1. ThNi2Ir3 (space group #191): r2SCAN transport spin polarization (negative if minority spins dominate) 0.00 %, lowest plasma frequency ω_p along any direction 4.29 eV, ω_p (maximum over directions) 4.44 eV, ρ_0λ 11.7 10⁻¹⁶ Ω m², (ρλ)_min (best transport axis) 10.4 10⁻¹⁶ Ω m², resistivity–mean free path product along the least favorable axis 12.5 10⁻¹⁶ Ω m²
2. AcAl4 (space group #139): r2SCAN transport spin polarization (negative if minority spins dominate) 0.00 %, lowest plasma frequency ω_p along any direction 4.29 eV, ω_p (maximum over directions) 5.10 eV, ρ_0λ 17.1 10⁻¹⁶ Ω m², (ρλ)_min (best transport axis) 16.2 10⁻¹⁶ Ω m², resistivity–mean free path product along the least favorable axis 19.2 10⁻¹⁶ Ω m²
3. WRu2Ir (space group #123): r2SCAN transport spin polarization (negative if minority spins dominate) 0.00 %, lowest plasma frequency ω_p along any direction 6.13 eV, ω_p (maximum over directions) 6.27 eV, ρ_0λ 7.6 10⁻¹⁶ Ω m², (ρλ)_min (best transport axis) 7.6 10⁻¹⁶ Ω m², resistivity–mean free path product along the least favorable axis 7.8 10⁻¹⁶ Ω m²
4. AcAl2 (space group #141): r2SCAN transport spin polarization (negative if minority spins dominate) 0.00 %, lowest plasma frequency ω_p along any direction 3.63 eV, ω_p (maximum over directions) 3.65 eV, ρ_0λ 18.2 10⁻¹⁶ Ω m², (ρλ)_min (best transport axis) 18.0 10⁻¹⁶ Ω m², resistivity–mean free path product along the least favorable axis 18.3 10⁻¹⁶ Ω m²
5. TaRu3 (space group #221): r2SCAN transport spin polarization (negative if minority spins dominate) 0.00 %, lowest plasma frequency ω_p along any direction 7.90 eV, ω_p (maximum over directions) 7.90 eV, ρ_0λ 5.0 10⁻¹⁶ Ω m², (ρλ)_min (best transport axis) 5.0 10⁻¹⁶ Ω m², resistivity–mean free path product along the least favorable axis 5.0 10⁻¹⁶ Ω m²
6. YRu2 (space group P63/mmc): r2SCAN transport spin polarization (negative if minority spins dominate) 2 %, lowest plasma frequency ω_p along any direction 3.71 eV, ω_p (maximum over directions) 4.36 eV, ρ_0λ 11.2 10⁻¹⁶ Ω m², (ρλ)_min (best transport axis) 8.1 10⁻¹⁶ Ω m², resistivity–mean free path product along the least favorable axis 13.8 10⁻¹⁶ Ω m²
7. TiRu4AlSi2 (space group P4/mmm): r2SCAN transport spin polarization (negative if minority spins dominate) 0.00 %, lowest plasma frequency ω_p along any direction 3.30 eV, ω_p (maximum over directions) 4.45 eV, ρ_0λ 18.5 10⁻¹⁶ Ω m², (ρλ)_min (best transport axis) 17.1 10⁻¹⁶ Ω m², resistivity–mean free path product along the least favorable axis 22.1 10⁻¹⁶ Ω m²
8. NiBe (space group Pm-3m): r2SCAN transport spin polarization (negative if minority spins dominate) 0.00 %, lowest plasma frequency ω_p along any direction 6.59 eV, ω_p (maximum over directions) 6.59 eV, ρ_0λ 7.5 10⁻¹⁶ Ω m², (ρλ)_min (best transport axis) 7.5 10⁻¹⁶ Ω m², resistivity–mean free path product along the least favorable axis 7.5 10⁻¹⁶ Ω m²
9. B2 NiAl (space group #221): r2SCAN transport spin polarization (negative if minority spins dominate) 0.00 %, lowest plasma frequency ω_p along any direction 7.35 eV, ω_p (maximum over directions) 7.35 eV, ρ_0λ 7.3 10⁻¹⁶ Ω m², (ρλ)_min (best transport axis) 7.3 10⁻¹⁶ Ω m², resistivity–mean free path product along the least favorable axis 7.3 10⁻¹⁶ Ω m²
10. Ta2MnCo3 (space group #166): r2SCAN transport spin polarization (negative if minority spins dominate) -1 %, lowest plasma frequency ω_p along any direction 2.57 eV, ω_p (maximum over directions) 2.96 eV, ρ_0λ 13.6 10⁻¹⁶ Ω m², (ρλ)_min (best transport axis) 12.5 10⁻¹⁶ Ω m², resistivity–mean free path product along the least favorable axis 16.4 10⁻¹⁶ Ω m²
11. TmLu3Al8 (space group R3m): r2SCAN transport spin polarization (negative if minority spins dominate) 0.00 %, lowest plasma frequency ω_p along any direction 3.78 eV, ω_p (maximum over directions) 4.03 eV, ρ_0λ 15.5 10⁻¹⁶ Ω m², (ρλ)_min (best transport axis) 14.9 10⁻¹⁶ Ω m², resistivity–mean free path product along the least favorable axis 16.7 10⁻¹⁶ Ω m²
12. RuSi2 (space group #12): r2SCAN transport spin polarization (negative if minority spins dominate) 0.00 %, lowest plasma frequency ω_p along any direction 1.01 eV, ω_p (maximum over directions) 1.85 eV, ρ_0λ 64.4 10⁻¹⁶ Ω m², (ρλ)_min (best transport axis) 40.4 10⁻¹⁶ Ω m², resistivity–mean free path product along the least favorable axis 119.8 10⁻¹⁶ Ω m²
13. Ni25Si9 (space group #147): r2SCAN transport spin polarization (negative if minority spins dominate) 0.00 %, lowest plasma frequency ω_p along any direction 2.00 eV, ω_p (maximum over directions) 2.47 eV, ρ_0λ 19.6 10⁻¹⁶ Ω m², (ρλ)_min (best transport axis) 17.7 10⁻¹⁶ Ω m², resistivity–mean free path product along the least favorable axis 25.2 10⁻¹⁶ Ω m²
14. ScCoSb (space group #216): r2SCAN transport spin polarization (negative if minority spins dominate) 0.00 %, lowest plasma frequency ω_p along any direction 3.05 eV, ω_p (maximum over directions) 3.05 eV, ρ_0λ 14.9 10⁻¹⁶ Ω m², (ρλ)_min (best transport axis) 14.9 10⁻¹⁶ Ω m², resistivity–mean free path product along the least favorable axis 14.9 10⁻¹⁶ Ω m²
15. Zr2ReAl3 (space group #194): r2SCAN transport spin polarization (negative if minority spins dominate) 0.00 %, lowest plasma frequency ω_p along any direction 1.28 eV, ω_p (maximum over directions) 2.62 eV, ρ_0λ 50.1 10⁻¹⁶ Ω m², (ρλ)_min (best transport axis) 29.6 10⁻¹⁶ Ω m², resistivity–mean free path product along the least favorable axis 76.6 10⁻¹⁶ Ω m²
16. Co2VGa (space group #225): r2SCAN transport spin polarization (negative if minority spins dominate) 100 %, lowest plasma frequency ω_p along any direction 2.81 eV, ω_p (maximum over directions) 2.81 eV, ρ_0λ 22.6 10⁻¹⁶ Ω m², (ρλ)_min (best transport axis) 22.6 10⁻¹⁶ Ω m², resistivity–mean free path product along the least favorable axis 22.6 10⁻¹⁶ Ω m²